Calculated properties

When Mg₂Ir₅B₂As in P4/mbm, #127 is calculated with r²SCAN, the smallest eigenvalue of the unscreened plasma frequency tensor is 3.06 eV.
When WPd2 in Immm is calculated with r²SCAN, the smallest eigenvalue of the unscreened plasma frequency tensor is 3.92 eV, the lowest volume plasmon energy E_p is 23.01 eV and the hyperbolic spectral bandwidth Δ(ħω) is 0.03 eV.
When Pt₅Cu₃ in R-3m, #166 is calculated with r²SCAN, the smallest eigenvalue of the unscreened plasma frequency tensor is 5.71 eV, the lowest volume plasmon energy E_p is 21.54 eV and the hyperbolic spectral bandwidth Δ(ħω) is 0.00 eV.
When EuIn in P4/mmm, #123 is calculated with r²SCAN, the smallest eigenvalue of the unscreened plasma frequency tensor is 4.14 eV.
When Pt4B3 in C2/c is calculated with r²SCAN, the smallest eigenvalue of the unscreened plasma frequency tensor is 3.28 eV and the lowest volume plasmon energy E_p is 20.44 eV.
We ran r²SCAN+rVV10 on As10Te3 in R-3m and found that its smallest eigenvalue of the unscreened plasma frequency tensor is 1.35 eV.
When FePd₂Pt₂ in I4/mmm, #139 is calculated with r²SCAN, the smallest eigenvalue of the unscreened plasma frequency tensor is 2.14 eV, the lowest volume plasmon energy E_p is 22.46 eV and the hyperbolic spectral bandwidth Δ(ħω) is 0.00 eV.
When RuSi in P2₁/c, #14 is calculated with r²SCAN, the smallest eigenvalue of the unscreened plasma frequency tensor is 2.28 eV.
We ran r²SCAN on NiB in I4₁/amd, #141 and found that its smallest eigenvalue of the unscreened plasma frequency tensor is 3.60 eV, its lowest volume plasmon energy E_p is 23.38 eV and its hyperbolic spectral bandwidth Δ(ħω) is 0.00 eV.
We ran r²SCAN on AgAu₂ in Immm, #71 and found that its smallest eigenvalue of the unscreened plasma frequency tensor is 7.92 eV, its lowest volume plasmon energy E_p is 21.43 eV and its hyperbolic spectral bandwidth Δ(ħω) is 0.00 eV.
When TaV₂B₄ in Immm, #71 is calculated with r²SCAN, the smallest eigenvalue of the unscreened plasma frequency tensor is 4.62 eV and the lowest volume plasmon energy E_p is 23.06 eV.
We ran r²SCAN on TiPt5Si in P4/mmm and found that its smallest eigenvalue of the unscreened plasma frequency tensor is 2.78 eV, its lowest volume plasmon energy E_p is 22.98 eV and its hyperbolic spectral bandwidth Δ(ħω) is 0.00 eV.
We ran r²SCAN on PdAu₂ in C2/m, #12 and found that its smallest eigenvalue of the unscreened plasma frequency tensor is 6.28 eV.
We ran r²SCAN on Mg₂Ir₅GeB₂ in P4/mbm, #127 and found that its smallest eigenvalue of the unscreened plasma frequency tensor is 3.20 eV, its lowest volume plasmon energy E_p is 21.81 eV and its hyperbolic spectral bandwidth Δ(ħω) is 0.00 eV.
We ran r²SCAN on TaIrSi in Pnma, #62 and found that its smallest eigenvalue of the unscreened plasma frequency tensor is 1.69 eV.
We ran r²SCAN on Os in P6₃/mmc, #194 and found that its smallest eigenvalue of the unscreened plasma frequency tensor is 8.08 eV, its lowest volume plasmon energy E_p is 14.01 eV and its hyperbolic spectral bandwidth Δ(ħω) is 0.25 eV.
When Pd₄Au₃ in Immm, #71 is calculated with r²SCAN, the smallest eigenvalue of the unscreened plasma frequency tensor is 4.90 eV and the lowest volume plasmon energy E_p is 23.46 eV.
We ran r²SCAN on Rh₂Ge in Pnma, #62 and found that its smallest eigenvalue of the unscreened plasma frequency tensor is 2.78 eV, its lowest volume plasmon energy E_p is 22.49 eV and its hyperbolic spectral bandwidth Δ(ħω) is 0.00 eV.